crystal  space group  case  method  remark  result
TiPd7  Fm-3m  +3% biaxial strain in the (001) plane  HISS  -  density of electronic states g(E) within roughly 0.2 eV on either side of the Fermi level 0.520 states/eV per atom; ΔE vs. the undeformed cell 15.37 meV atom⁻¹; direction-averaged in-plane stress σ$_{ip}$ (positive for tension) 4.937 GPa
rhombohedral As$_{2}$S$_{2}$Se  R3m  -  PBEsol+D3(BJ)  -  hole effective mass m$_{h}$* harmonically averaged over directions 0.125 m_e
cubic Mg$_{2}$Sc$_{6}$C  Fm$\bar{3}$m  -  DFT (PBEsol)  -  volume 21.3 Å3/atom
Cd3SSeTe  #8  -  Stillinger-Weber (force field)  -  volume 28.6 Å3/atom
orthorhombic La$_{2}$Pd$_{2}$Ge  Immm  -  DFT (PBEsol)  -  density of electronic states g(E) within roughly 0.2 eV on either side of the Fermi level 0.385 states/eV per atom; shear modulus (VRH average) 29.99 GPa; Hill Young's modulus E$_{H}$ 81.29 GPa; (ρλ)_avg over directions 31.33 10⁻¹⁶ Ω m²; Hill-averaged Poisson ratio 0.355; polycrystalline longitudinal elastic wave velocity v$_{l}$ 3.954 km s⁻¹
rhombohedral Be$_{2}$Zn$_{3}$S$_{2}$Se$_{3}$  R3m  -  hybrid DFT (HSE06)  -  theoretical minimum direct band gap 3.205 eV
In3AlPSb3  P3m1  -  revTPSS  -  density of electronic states g(E) within roughly 0.2 eV on either side of the Fermi level 0.048 states/eV per atom
orthorhombic MoIr$_{2}$  Cmcm  -  DFT (PBEsol)  -  density of electronic states g(E) within roughly 0.2 eV on either side of the Fermi level 0.638 states/eV per atom; isotropically averaged Drude plasma energy 4.726 eV; (ρλ)_avg over directions 11.03 10⁻¹⁶ Ω m²
rhombohedral Sn$_{8}$S$_{3}$Se$_{4}$Te  R3m  -  DFT (r2SCAN)  -  wavenumber of the lowest-lying optical phonon at the Brillouin zone centre (negative if imaginary) 21.11 1/cm
Rb3Na2I5  Immm  -  DFT (PBEsol)  -  m$_{e}$* 0.29 m_e
orthorhombic Cu$_{2}$In  Cmcm  -  DFT-LDA  doubtful: it includes the strain energy of another functional's geometry  total-energy difference E − E_Fd$\bar{3}$m 45.89 meV atom⁻¹
In4N3P  Pm  -  DFT (PBEsol)  without LO-TO splitting  highest-frequency Γ mode without LO–TO splitting 534 1/cm
Sr2OIBr  Ima2  -  MACE-MPA-0 (machine-learned potential)  -  volume 31.1 Å3/atom
tetragonal BiGaO$_{2}$S  P4mm  -  DFT (r2SCAN)  without LO-TO splitting  highest-frequency Γ mode without LO–TO splitting 519 1/cm
NbP2  C2/m  +3.6% uniaxial strain along [010]  DFT (r2SCAN)  -  theoretical band-gap energy 0.00 eV
tetragonal BaIr$_{2}$As$_{2}$  I4/mmm  -  hybrid DFT (HSE06)  -  enthalpy of formation -0.79 eV/atom